DFT results

LAK on r2SCAN geometries predicts that hexagonal GaN (P63mc) with Be substituting for 6.25% of the Ga atoms (2.7×10²¹ cm⁻³) (neutral dopants arranged periodically, fixed undoped r2SCAN cell, without spin-orbit interaction) (remark: the same calculation in HSE06 missed its lab check; the Fermi level is uncertain) has an optical band gap widening of 0.469 eV.

RPBE//rev-vdW-DF2 predicts that the reaction CHCC* → CH* + C2* on Cu(111) has an activation energy (E_a) relative to the adsorbed reactant state of 1.83 eV.

r2SCAN ΔSCF on r2SCAN+rVV10 geometries gives an Al atom (bonded to 3 N, and to O of the surface) of intact adsorbed Al(NMe2)3 on amorphous Al2O3 with 7.2 OH per nm² (coverage 0.90 per nm²) (remark: not checked against measurements; one small patch, and a learned potential made the glass; the surface is metastable, as it has a lower form; at best metastable, as a reacted form is lower; a bond of the surface opens) a core-level Al 2p3/2 binding-energy shift (relative to Al bonded to 3 N in gaseous Al(NMe2)3) of 0.19 eV, an initial-state part of the Al 2p3/2 shift (relative to Al bonded to 3 N in gaseous Al(NMe2)3) of 0.87 eV and a final-state (screening) part of the Al 2p3/2 shift (relative to Al bonded to 3 N in gaseous Al(NMe2)3) of -0.68 eV.

r2SCAN+rVV10 gives one NH3 molecule in amorphous sp²-bonded BN (at one cell's bottleneck, in a ring of 7 B and 7 N atoms, centred 1.29 Å from the nearest atom of the undisturbed glass, closest contact N to B 1.45 Å, at the transition state) (remark: the glass is a bond-switching model; bonds of the glass change; for the intact gas, which may also react with the glass; a lower path may be missing) a net Bader charge on the molecule of -0.09 e, a length of the molecule's longest bond of 1.040 Å, a maximum displacement d_max of any glass atom of 1.25 Å and a strain energy of the glass network of 3.79 eV.

r2SCAN-D4//ωB97X-D3(BJ) predicts that the gas-phase silylation ZrCl4 + SiHCl3 → Zr(SiCl3)Cl3 + HCl (remark: not checked against measurements; the saddle lies below the separated products) has an enthalpy of the singlet transition state relative to the separated reactants at 298 K of 181.5 kJ/mol.

PBE0-D3(BJ) gives gaseous TiCpF3 a magnitude of the dipole moment of 3.66 D, a HOMO energy level of -8.00 eV, a calculated HOMO/LUMO gap, ΔE_H-L of 5.99 eV, an E_ZPE of 241.7 kJ/mol, a S⦵(298 K) of 371 J/(mol K) and a harmonic vibrational frequency of the most intense IR band of 727 1/cm.

RPBE predicts that Ni at the (10-12)[1-210] symmetric tilt grain boundary in hcp Ru (segregant areal density 1.46 nm^-2) (remark: the same calculation in r2SCAN missed its lab check) has a minimum segregation energy over all sites, relative to the most stable bulk Ru site (negative if bound) of -0.48 eV.

ωB97M-V//ωB97X-D3(BJ) predicts that the gas-phase ligand exchange Ir(acac)(CO)2 + SiH2Cl2 → IrCl(CO)2 + SiH2ClOC(CH3)(CHC(CH3)(O)) (acac: acetylacetonate) has an Eckart transmission coefficient for the highest-energy transition state at 100 °C of 1, an Eckart transmission coefficient for the highest-energy transition state at 200 °C of 1, an Eckart transmission coefficient for the highest-energy transition state at 300 °C of 1 and an Eckart transmission coefficient for the highest-energy transition state at 400 °C of 1.

transition-state theory on HSE06-D3(BJ)//r2SCAN+rVV10 predicts that the reaction Si(SiH3)4(g) → Si(SiH3)3* + SiH3* (dissociative adsorption) at the two atoms of one dimer (bare Si and bare Si) on otherwise Cl-passivated Si(001)-(2 × 1) surface (computational cell spanning 2.36 nm^2) (remark: r2SCAN+rVV10 missed its lab check on barriers) has a base-10 logarithm of the forward reaction rate constant (s⁻¹) from the adsorbed complex at 400 °C of 4.9, a base-10 logarithm of the forward reaction rate constant (s⁻¹) from the adsorbed complex at 600 °C of 6.8, a base-10 logarithm of the forward reaction rate constant (s⁻¹) from the adsorbed complex at 800 °C of 8.1 and a base-10 logarithm of the forward reaction rate constant (s⁻¹) from the adsorbed complex at 1000 °C of 8.9.

PBEsol on rescaled r2SCAN geometries gives a freestanding [110]-oriented nanowire, 0.8 nm in diameter, of RuAl in Pm-3m (16 atoms/cell, cell formula Al₈Ru₈) (remark: this method missed its lab check on elements' work functions) a Φ of 4.30 eV.

B2GP-PLYP-D3(BJ)//ωB97X-D3(BJ) gives gaseous AlOCl (name: chlorooxoaluminium) (remark: not checked against measurements) a vertical IE of 10.28 eV, an IE_ad of 10.01 eV, an electron affinity (vertical) of 0.90 eV, an AEA of 1.63 eV and a VDE (anion) of 2.42 eV.

r2SCAN+rVV10 gives the reaction Si-O + H2 → Si-H + H-O of one molecule with one Si-O bond in amorphous SiO₂ with one OH group per six Si atoms (Si₃₆O₇₅H₆ model) (at one 1.63 Å bond picked for a low product, with the attacked Si bonded to 4 O, and the leaving O to 2 Si at an angle of 125° to the bond, with the molecule beside it, before it reacts) (remark: the glass is a bond-switching model) a distance between the attacked Si and the leaving O of 1.63 Å, a distance from the molecule-derived attacking H to the attacked Si site of 3.44 Å, a H–H separation between the attacking and transferring atoms of the molecule of 0.74 Å and a d(O_leaving–H_transferred) of 2.56 Å.

rev-vdW-DF2 gives the reaction CH3NHCH* → CH3NHC* + H* on Al/Co-terminated CoAl(110) (remark: the saddle is mainly another motion than the bond's breaking) a d(C–H) at the transition state for the bond being cleaved of 1.12 Å, a magnitude of the imaginary vibrational wavenumber at the saddle point, slab kept rigid of 53 1/cm, a net Bader charge on the adsorbate in the activated complex of -0.13 e and a ZPE(TS) − ZPE(reactant state) of -0.02 eV.

RPBE on r2SCAN geometries gives substitutional Ti on the W site in amorphous W₄N (site-averaged) (remark: not checked against measurements; a learned potential made the glass; sites were chosen for an easy hop of the host's atom) a binding energy of the solute–V_W pair at neighbouring sites (positive = bound) of 0.17 eV.

CCSD(T)//PBE0-D3(BJ) gives the gas-phase reaction Ge(CF3)4 → Ge(CF3)3 + CF3 a BDE_298 of 310.0 kJ/mol.

r2SCAN with spin–orbit coupling + Boltzmann transport with a constant mean free path predicts that LuRuB2 in Pnma (r2SCAN structure, axes b < a < c) (remark: not checked against measurements) has a relative resistivity change in a transverse magnetic field (orbital effect, averaged over three axes, B times mean free path of 100 T nm) of 2.8 %, a relative resistivity change in a transverse magnetic field (orbital effect, averaged over three axes, B times mean free path of 1000 T nm) of 72 %, a longitudinal orbital magnetoresistance Δρ/ρ at Bℓ = 100 T nm, averaged over three axes of 0.96 % and a longitudinal orbital magnetoresistance Δρ/ρ at Bℓ = 1000 T nm, averaged over three axes of 15 %.

r2SCAN+rVV10 predicts that the reaction O-H* + ZnMe2 → O-ZnMe* + CH4 (first ligand exchange) on OH-terminated β-Ga₂O₃(010) with 5.8 terminal OH/nm² plus 5.8 bridging OH/nm² (1.37 nm² simulation cell) has a transition-state interatomic distance of the H–C bond made in the reaction of 1.44 Å, a transition-state interatomic distance of the Zn–O bond made in the reaction of 2.92 Å, a TS bond length of the O–H bond that is cleaved of 1.21 Å, a TS bond length of the Zn–C bond that is cleaved of 2.14 Å and a lower bound on the magnitude of the imaginary frequency at the transition state of 954 1/cm.

r2SCAN meta-GGA predicts that an ordered alloy formed by replacing 1 out of every 8 Al atoms with Sn in AlN in P6₃mc (wurtzite-type, uncharged Al₇SnN₈ cell in space group P3m1, [0001] tensile loading with all other stresses relaxed to zero) (remark: run without spin, though a magnetic state lies lower at the highest stress) has a min. Al-N distance at max. stress (neighbors defined at zero strain) of 1.86 Å, a largest separation of initially neighbouring aluminum and nitrogen atoms at the highest stress reached of 2.36 Å, a min. Sn-N distance at max. stress (neighbors defined at zero strain) of 2.11 Å and a largest separation of initially neighbouring tin and nitrogen atoms at the highest stress reached of 2.64 Å.

RPBE//rev-vdW-DF2 gives CH₃OH* → CH₃* + OH* on Rh(111) precovered with 6.0 Cl atoms/nm² (periodic surface cell of 1.01 square nanometres) an activation energy (E_a) relative to the adsorbed reactant state of 2.11 eV, a reverse activation barrier from the separately adsorbed products of 1.64 eV, a TS energy vs. gas-phase reactant of 2.11 eV and a TS energy shift, covered minus clean surface, gas-referenced of 0.14 eV.

rev-vdW-DF2//r2SCAN+rVV10 gives the reaction Hf(NMe2)4 → Hf(NMe2)3* + NMe2* (Hf(NMe2)4 = tetrakis(dimethylamido)hafnium) at a full inhibitor layer of iodoethane (bound by EtI → C2H4* + I* + ½ H2; 2.7 per nm²), less one molecule per cell, on clean W(110) (1.48 nm² periodic slab model) (remark: not checked against measurements; the inhibitors move aside, over an unknown barrier; the reference layer relaxed to a lower form) a ΔE_r for forming the adsorbed products from the non-interacting reactants of -0.26 eV.

ωB97M-V/SMD//B3LYP-D4 gives the aqueous cleavage of the Si-O bond of Si(OSiH3)(OH)F-OSiH3 (a cluster model of SiO2) by water (3 further explicit waters, in pure water, associative path) (remark: this method missed its lab check) a ΔG of the reactant complex vs. separated reactants (25 °C) of 11.5 kJ/mol, a G_rel of the 1st TS (forming Si–O bond, 25 °C, zero at separated reactants) of 35.2 kJ/mol, a relative free energy ΔG of the adduct IM1 at 25 °C (separated reactants taken as zero) of 30.3 kJ/mol, a Gibbs free energy of TS2 (3 H transfers) relative to the separated reactants at 25 °C of 58.2 kJ/mol, a ΔG(separated reactants → adduct Int2) at 25 °C of 47.7 kJ/mol and a Gibbs free energy change from the isolated reactants to transition state 3 (silicon–oxygen bond scission) at 25 °C of 51.1 kJ/mol.

B3LYP-D4/C-PCM predicts that the first transition state in the aqueous cleavage of the Si-N bond of Si(NHSiH3)(NH2)2-NHSiH3 (a cluster model of silicon nitride) by acid hydrolysis with H3O⁺ (3 further explicit waters, etchant at 1 mol/L, associative path; at this point: Si-O forms) has a Si–N distance to the leaving group of 1.709 Å, an imaginary frequency magnitude of 90 1/cm, a silicon–oxygen separation along the forming bond of 2.366 Å and a bond angle between the attacking and departing groups of 80 degrees.

transition-state theory on ωB97M-V//r2SCAN+rVV10 predicts that trichloro(propyl)silane adsorbed on methylated amorphous SiO₂ as a model for SiOCH, with 2.8 Si–CH₃ nm⁻² and 1.4 OH nm⁻² (cell footprint 1.45 nm², gas pressure set to 10 Pa) (remark: not checked against measurements; one patch of a glass that a learned potential made; the slab may have a lower form) has a log10 θ_eq of the intact molecule at 250 °C, neglecting reactions of -7.4.

When CsHgBr3 (Pm-3m) is measured, a = 5.78 Å (E2_1 (perovskite type)). r2SCAN meta-GGA gives CsHgBr₃ in Pm-3m (remark: without dispersion, so weakly bound layers or chains may lie too far apart) a unit-cell parameter a of 5.601 Å.

r2SCAN meta-GGA gives an O atom (bonded to 3 Ga at 1.83 to 2.05 Å) in amorphous phase of In-Ga-Zn-O with 1:3:6 cation stoichiometry (sample 3, generated by quenching, no defect introduced) (remark: such values missed their lab check; a learned potential made the glass) a ¹⁷O quadrupolar coupling constant C_Q of 5.36 MHz and an asymmetry parameter η of the electric field gradient tensor of 0.25.

r2SCAN+rVV10 gives a free-standing (101) slab of polar orthorhombic (Pca21) HfO₂ with 8 cation layers (polar direction [001], 1×2 periodicity, OH⁻/H⁺ adsorbed on the positive/negative surface, 1 of each ion per 73 Å² cell) (remark: not checked against measurements) a ΔE_bulk of the parent phase relative to the m-phase (P21/c) of 44.8 meV per cation.

ωB97M-V//ωB97X-D3(BJ) gives the gas-phase dissociation MoCl(OEt)⁺ → MoCl⁺ + OEt (remark: not checked against measurements; a structure keeps a stray imaginary mode) an energy of dissociation at 0 K of 4.16 eV.

PBE0-D3(BJ)//ωB97X-D3(BJ) predicts that the gas-phase ion-pair formation e⁻ + SnF4(NCMe) → SnF4⁻ + MeCN⁺ + e⁻ (NCMe: acetonitrile) (remark: not checked against measurements) has a minimum energy thermochemically required for the reaction at 0 K of 10.05 eV.

r2SCAN (VASP) predicts that S on C's site at the intrinsic stacking fault on (111) in SiC in F-43m (charge 0, relative to its site in the bulk) (remark: not checked against measurements; the charge may not stay on the guest) has an E_site (hexagonal stacking, 0.3 Å from the fault midplane toward the anion face) of 0.802 eV, an E_seg (hexagonal stacking, 2.2 Å from the fault midplane toward the cation face) of 0.488 eV, a relative energy of the site in a cubic-stacked layer 2.8 Å from the fault centre towards the anion-terminated face of 0.562 eV, an E_site at d = 4.7 Å from the fault center (cation-face side, cubic layer) of 0.199 eV and an E_site at d = 12.3 Å from the fault center (cation-face side, cubic layer) of -0.004 eV.

optB88-vdW//rev-vdW-DF2 predicts that H atom transfer from adsorbed C₂H₄ to the Si-terminated TaSi₂(10-12) surface, leaving CH₂CH* (remark: not checked against measurements) has a reaction energy with each species adsorbed separately of -0.03 eV.

ωB97M-V/SMD//B3LYP-D4 predicts that the second intermediate in the aqueous cleavage of the Si-O bond of Si(OH)2-O in the ring Si(OH)2O(SiH2O) (a cluster model of strained SiO2) by OH⁻ (3 further explicit waters, etchant at 1 mol/L, associative path; at this point: adduct) has a Wiberg index of the scissile Si–O bond to the leaving group of 0.51, an IAO-derived charge of the silicon center of 1.85 e and a leaving O atom charge (IAO) of -1.08 e.

harmonic transition-state theory on r2SCAN+rVV10//rev-vdW-DF2 predicts that Co(CH₃N(CH₃)CH₂CHN(CH₃)CH₃)Cl₂* dissociation to CoCl₂* and CH₃N(CH₃)CH₂CHN(CH₃)CH₃* on Si-terminated CoSi₂(111) (remark: the same calculation in rev-vdW-DF2 missed its lab check on barriers; a bond is so stretched that an adsorbate may be little more than its pieces; the barrier may be far too high, as the path may not begin at the reactant's lowest pose; no saddle was found on the path) has a log10 k_fwd (s⁻¹) at 200 °C of 4.0, a log10 k_fwd (s⁻¹) at 300 °C of 5.7 and a log10 k_fwd (s⁻¹) at 400 °C of 6.9.